DFT results

PBEsol run on ScBeGe (I41md), compare: elements finished: PBEsol equilibrium volume = 15.29 A^3/atom, E_f (PBEsol) = -0.626 eV per atom
r2SCAN+U run on Al3CoO6 (R3) finished: rigidity modulus = 166 GPa, modulus of elasticity = 409 GPa
r2SCAN+rVV10 run on K2NiP2 (Cmcm) finished: crystal density = 2.77 g cm⁻³, energy relative to competing phases = -32 meV per atom, E_coh = 3.35 eV per atom
r2SCAN run on K2NaFeO2 (Ibam) finished: enthalpy of formation = -1.12 eV per atom
DFT (r2SCAN) run on CrSbO4 (I41md), start: r²SCAN finished: starting DFT (r2SCAN) gap for G0W0 = 1.14 eV
r2SCAN run on rock-salt praseodymium(III) nitride (Fm-3m) finished: enthalpy of formation = -1.52 eV per atom [experiment: formation enthalpy = -327 kJ/mol (rock salt)]
PBE run on BaTm2NiO5 (Immm) finished: enthalpy of formation = -2.73 eV per atom
r2SCAN+U+rVV10 run on V3O6H (Cm) finished: energy relative to competing phases = -15 meV per atom
r2SCAN+rVV10 run on chalcopyrite AgTlTe2 finished: crystal density = 6.82 g cm⁻³, energy relative to competing phases = 70 meV per atom, E_coh = 2.75 eV per atom, N(E_F) = 0.01 per eV per atom
r2SCAN run on VMgB4 (Pmmm), spin polarisation off finished: enthalpy of formation = -0.46 eV per atom
r2SCAN+rVV10 run on Mo3Rb2As3 (P-6m2) finished: volume per atom = 25.9 A^3/atom
r2SCAN+rVV10 run on Hf2Se3S (P-3m1) finished: enthalpy of formation = -1.61 eV per atom
r2SCAN run on ZrCu4Ag (F-43m) finished: calculated E_g = 0.00 eV
r2SCAN run on Cu7TlSe4 (Cm) finished: volume per atom = 17.8 A^3/atom
r2SCAN+rVV10 run on CrRbH4 (C2/m) finished: calculated lowest direct bandgap = 2.58 eV
r2SCAN run on Au2La (P-62m), spin polarisation off finished: crystal density = 12.38 g cm⁻³, E_coh = 4.46 eV per atom, N(E_F) = 0.72 per eV per atom
r2SCAN run on VO2 (vanadium(IV) oxide) (Pbcn) finished: largest atom-resolved magnetic moment = 0.87 μB, J_s = 0.40 T, absolute spin polarisation at the Fermi level = 100 %, magnetic energy difference ΔE = E_other − E_FM (lowest-energy other order) = 11 meV per magnetic atom
HSE06 run on LaCaH5 (P4/mmm) finished: calculated lowest direct bandgap = 2.69 eV
r2SCAN run on FeReMoB2 (Cmmm) finished: largest atom-resolved magnetic moment = 2.65 μB, J_s = 0.00 T, absolute spin polarisation at the Fermi level = 0.0 %, magnetic energy difference ΔE = E_other − E_FM (lowest-energy other order) = -132.8 meV per magnetic atom
r2SCAN+U run on Sr3MnTc2O8 (Pmc21) finished: volume per atom = 13.4 A^3/atom
r2SCAN run on OsThSi3 (I4mm) finished: crystal density = 9.39 g cm⁻³, E_coh = 6.30 eV per atom, N(E_F) = 0.293 per eV per atom
r2SCAN run on Sn2ZnCuEu2 (P3m1) finished: enthalpy of formation = -0.57 eV per atom
r2SCAN run on ReTaY2N6 (R3) finished: volume per atom = 12.3 A^3/atom
r2SCAN+D3 run on Cd2SI2 (P3m1) finished: volume per atom = 31.5 A^3/atom